With WC, we obtain for Nb$_{2}$GeSe [Imm2] a volume of 17.7 Å³/atom.